First-principles data

According to optB88-vdW//rev-vdW-DF2, the reaction Mo(CH2CHCH2)Cp(CO)2* → Mo(cyclo[CCHCHCHCH])(CH2CHCH2)(CO)2* + H* on Mo(110) (remark: this method puts whole depositions too far uphill) has a reaction energy relative to isolated adsorbed species, without coadsorbate interactions of -0.69 eV. At the optB88-vdW//r²SCAN+rVV10 level, the reaction [C4H11O3Si]* + Mo(CO)6 → [C4H11O3Si]Mo(CO)5* + CO at a full inhibitor layer of butyltrihydroxysilane (bound by Si(nBu)(OH)3 + NH2* → SiC4H11O3* + NH3; 3.4 per nm²) on amorphous Si3N4 with 4.3 NH2 and 4.3 NH per nm² (1.16 nm² cell) (remark: not checked against measurements; its edge-sharing tetrahedra may be unusually reactive; one patch of a glass that a learned potential made; the separated products may be too high; the slab has a lower form) shows a reaction energy from the separated reactants to the separated products of 1.10 eV. At the RPBE//r²SCAN+rVV10 level, the reaction H* + H* → H2(g) (recombinative desorption) at the two atoms of one dimer (Si-H and Si-H) on otherwise clean 2×1-reconstructed Si(001) with one Sn atom at the closest like top site that shares no bond with the site (surface cell area 2.36 nm²) (remark: not checked against measurements) shows a reaction energy ΔEr to the isolated products of 1.62 eV, an E_rxn, adsorbed final state, no desorption of 1.64 eV and an energy cost of desorbing the gaseous product from the surface of -0.02 eV. At the RPBE//rev-vdW-DF2 level, the elementary step *HCN → *CH + *N on the Si/Ti-terminated (131) facet of TiSi2 (C54 structure, a < b < c) (remark: not checked against measurements; the surface itself rearranges) shows a reaction energy relative to isolated adsorbed species, without coadsorbate interactions of -1.06 eV. At the rev-vdW-DF2//r²SCAN+rVV10 level, the reaction MoCl5 → MoCl4* + Cl* at a full inhibitor layer of acetylacetone (enol) (bound by Hacac + OH* → C5H7O2* + H2O; 2.0 per nm²), less one molecule per cell, on amorphous TiO2 film surface with an areal OH density of 4.1/nm² (1.46 nm² surface unit cell) (remark: not checked against measurements; one patch of a glass that a learned potential made) shows an adsorbed-product state energy with respect to the isolated reactants of -1.25 eV. At the HSE06-D3(BJ)//r²SCAN+rVV10 level, the etch step (*O)3SiF + HF(g) + H2O(g) → (*O)2SiF2 + *OH + H2O(g) (HF breaking the Si-O back bond, with H2O as the proton's relay) on amorphous SiO2 with 1.4 free OH per nm² (at the Si that starts bonded to F at 1.58, O at 1.62, O at 1.64 and O at 1.66 Å, whose 1.66 Å bond breaks, 1.45 nm² cell) (remark: not checked against measurements; one patch of a glass that a learned potential made; one site of one small amorphous model; the surface is metastable, as it has a lower form) shows a reaction energy from separated reactants to separated products at the most favorable site found of -1.93 eV and an energy change on forming the adsorbed products from the separated reactants of -2.36 eV. According to r²SCAN+rVV10//rev-vdW-DF2, the reaction Ru(CH2CHCHCH2)(PhEt)* → Ru(cyclo[C(CHCH3)CHCHCHCHCH])(CH2CHCHCH2)* + H* on Ru(10-11) (PhEt: ethylbenzene) (remark: this method puts whole depositions too far uphill; a bond is so stretched that an adsorbate may be little more than its pieces) has a reaction energy relative to isolated adsorbed species, without coadsorbate interactions of -0.71 eV. At the optB88-vdW//rev-vdW-DF2 level, the reaction Ir(EtCp)(chd)* → Ir(cyclo[CH2CHCHCHCHCH])(EtCp)* + H* on Ir(211) (chd: 1,3-cyclohexadiene) (remark: this method puts whole depositions too far uphill) shows a reaction energy relative to isolated adsorbed species, without coadsorbate interactions of -1.22 eV. According to ωB97M-V//r²SCAN+rVV10, the ligand transfer F* + SiCl3(CH3) → Cl* + SiFCl2(CH3), which hands Cl to a top Al atom (originally bonded to 3 O and 3 F) on fluorinated α-Al2O3(0001), with 15.3 F per nm² (1.37 nm² cell) (remark: not checked against measurements; a surface atom is also pulled from its site; the product has a lower form) has a reaction energy from the separated reactants to the separated products of 2.24 eV and a desorption energy of the gaseous reaction product of 0.65 eV. According to rev-vdW-DF2, the reaction SiF3N(CH3)2* → SiF2N(CH3)2* + F* on Si-terminated MnP-type RhSi(011) (axes b < a < c) (remark: not checked against measurements) has a reaction energy relative to isolated adsorbed species, without coadsorbate interactions of -1.36 eV. According to r²SCAN+rVV10, the reaction [CH3S]* + MoCl5 → Cl* + [CH3S]MoCl4 at a full inhibitor layer of methanethiol (bound by MeSH → CH3S* + ½ H2; 6.2 per nm²) on bare (100) face of TiN (1.78 nm² surface unit cell) (remark: not checked against measurements; its electronic state is in doubt; other bonds change too) has an adsorbed-product state energy with respect to the isolated reactants of -1.44 eV. According to optB88-vdW//rev-vdW-DF2, the reaction Al(CH3CH(CH2)CH3)(Cp)* → Al(CH3CH(CH2)CH3)* + (Cp)* on Al-terminated Al3Ti(110) (remark: this method puts whole depositions too far uphill) has a reaction energy relative to isolated adsorbed species, without coadsorbate interactions of -0.05 eV. At the RPBE//rev-vdW-DF2 level, H atom transfer from adsorbed SiH3CH3 to the Si-terminated (112) surface of tetragonal MoSi2, leaving SiH2CH3* (remark: not checked against measurements) shows a reaction energy relative to isolated adsorbed species, without coadsorbate interactions of -1.10 eV. According to r²SCAN+rVV10, the reaction [O]* + MoCl5 → Cl* + [O]MoCl4* at a full inhibitor layer of CF3COOH (bound by CF3COOH → C2OF3* + O* + ½ H2; 3.4 per nm²) on clean W(110) (1.48 nm² surface unit cell) (remark: not checked against measurements; other bonds change too) has an adsorbed-product state energy with respect to the isolated reactants of -2.18 eV and a reaction energy from the separated reactants to the separated products of -0.06 eV. According to HSE06-D3(BJ)//r²SCAN+rVV10, the reaction N-H* + SiMe2(NMe2)2 → N-SiMe2(NMe2)* + HNMe2 (SiMe2(NMe2)2 = bis(dimethylamino)dimethylsilane) on AlN(0001), with NH2 on three in four of the top Al atoms and NH3 on the rest (1.00 nm² cell) (remark: not checked against measurements; includes a surface proton's move; the polar slab has an unscreened field) has an adsorbed-product state energy with respect to the isolated reactants of 0.32 eV, a reaction energy from the separated reactants to the separated products of 0.81 eV and a reaction energy for desorption of the gaseous product of 0.49 eV. According to RPBE//rev-vdW-DF2, CH3N(a) → CH3(a) + N(a) on CoAl(110)-Al/Co (remark: not checked against measurements) has a reaction energy relative to isolated adsorbed species, without coadsorbate interactions of 0.21 eV.